DFT results

According to transition-state theory on r²SCAN+rVV10 (no better than guessing on published processes), the initial uptake of bis(tert-butylimido)bis(dimethylamido)molybdenum after the inhibitor acetic acid (100 Pa; a full layer wherever it stays) on bare W(110) versus amorphous Si3N4 with 4.3 NH2 and 4.3 NH per nm² (precursor at 10 Pa) (remark: this method missed its lab check on sticking probabilities; first steps on ideal surfaces, not a film's selectivity; one patch of a glass that a learned potential made; the slab has a lower form; this approach missed its lab check on selectivity; uptake on Si3N4 is rough; uptake on W(110) is rough) has a log10 of the relative uptake rate on W(110) versus Si3N4 at 150 °C of -64.5, a log10 of the relative uptake rate on W(110) versus Si3N4 at 250 °C of -52.4 and a log10 of the relative uptake rate on W(110) versus Si3N4 at 350 °C of -44.2.